DFT results

Calculations on hydrogen interstitial defect in amorphous In-Ga-Zn oxide of metal composition In:Ga:Zn = 1:1:4 (mean over samples, Fermi level at the conduction band minimum, against ½H2) with HSE06 (relaxed in HSE06) (remark: a learned potential made the glass; not checked against measurements) yield a formation energy at the most stable site (charge +1) of -0.97 eV and a formation energy at the most stable site (charge -1, counting only the hydride at -1) of 0.57 eV.
With r2SCAN, we obtain for hydrogen interstitial defect in amorphous In-Ga-Zn oxide of metal composition In:Ga:Zn = 3:2:1 (net charge -1, hydroxide with Ga–O = 1.96 and 2.09 Å, Zn–O = 2.07 Å, shortest noncovalent H···O distance 2.06 Å) (remark: a learned potential made the glass; this method's wavenumbers just missed their lab check) a harmonic O-H stretch wavenumber of 3493 cm-1, a O-H bond length of 0.980 Å and a Bader charge of H of 0.62 e.
With HSE06 (relaxed in HSE06), we obtain for interstitial oxygen in low-density amorphous InGaZnO4 (5.53 g/cm³) (site-averaged) (remark: a learned potential made the glass; not checked against measurements, and a related check on crystals missed) a transition level below conduction band (0/-1) of 0.84 eV, a transition level below conduction band (-1/-2) of 1.37 eV, a transition level above valence band (0/-2) of 1.46 eV, a transition level above valence band (0/-1) of 1.76 eV and a transition level above valence band (-1/-2) of 1.23 eV.
With r2SCAN, we obtain for interstitial F next to interstitial H in monoclinic HfO2 (space group P21/c) (net spin 1 μB at charge +1 and 0 μB at charge 0) (remark: such values missed their lab check) an effective phonon energy (charge +1, along the +1/0 configuration coordinate) of 27 meV, a relaxation energy (charge 0, from the geometry of charge +1) of 1.51 eV, a Huang Rhys factor (charge 0, from the geometry of charge +1) of 42, an effective phonon energy (charge 0, along the +1/0 configuration coordinate) of 32 meV and an emission width at 0 K (electron capture at charge +1) of 0.60 eV.
With PBEsol, we obtain for a rutile cell of 8 TiO2 formula units with substitution of 1 Al for Ti and 1 F for O (most stable configuration found, pseudomorphic (110) film on IrO2, Cm symmetry, parent rutile axes a ≤ b, monodomain, 0 K, fixed strain) (remark: the same calculation in r2SCAN+rVV10 missed its lab check; the cell is polar, so this may be a frozen ferroelectric's response; undoped rutile TiO2 comes out much too soft) a lowest principal static permittivity of 44.0, a middle principal static permittivity of 56.9 and a highest principal static permittivity of 93.0.
With r²SCAN with HSE06 band edges + a hydrogenic model with r²SCAN's band mass, we obtain for B at an interstitial site (B_i) in 3C-SiC (remark: a lower state may be missing) a transition level above valence band (+1/0) of 2.19 eV and a transition level below conduction band (+1/0) of 0.04 eV.
With transition-state theory on rev-vdW-DF2//r²SCAN+rVV10, we obtain for tetrakis(dimethylamido)hafnium adsorbed on a full inhibitor layer of acetic acid (bound by AcOH + OH* → C2H3O2* + H2O; 5.7 per nm²), less one molecule per cell, on wz-CoO(0001) with 5.7 bridging OH nm⁻², as a model of the native oxide on cobalt (in-plane cell area 1.40 nm², pressure of the gas 10 Pa) (remark: not checked against measurements; this method nearly closes the oxide's gap; with estimated vibrations) a log10 of the equilibrium fractional coverage by the intact molecule, ignoring reactions (250 °C) of -9.4.
Calculations on vacancy-compensated In-doped Pca2₁ HfO2, In on 6.25% of cation sites and vacancies on 1.56% of O sites (film orientation (001), biaxial strain 0%, alloy model: one Hf30In2O63 SQS, domain state: single, tensor axes: 1 = long axis, 3 = P direction from the fluorite reference) with r2SCAN (remark: not checked against measurements) yield an elastic constant C11 of 372 GPa, an elastic constant C22 of 403 GPa, an elastic constant C33 of 406 GPa, an elastic constant C23 of 134 GPa, an elastic constant C13 of 112 GPa and an elastic constant C12 of 146 GPa.